DFT results

crystal	symmetry	system	method	remark	result
Bi₃Hg₄K	P4/mmm	(001) biaxial strain, ε_∥ = -4.5%, ε_⊥ = 0	DFT (r2SCAN)	-	avg. NN distance r_NN 3.034 Å; shortest Hg–neighbor distance in the first coordination shell 2.911 Å; maximum first-shell Hg–neighbour separation r_max 3.126 Å
Bi₂Mn₂Ra	I4/mmm	-	hybrid DFT (HSE06)	not the ground state	average DOS within approximately ±0.2 eV of the Fermi level 0.246 states/eV per atom; spin polarization near the Fermi level -26.16 %; largest local magnetic moment (spin contribution) 4.408 μB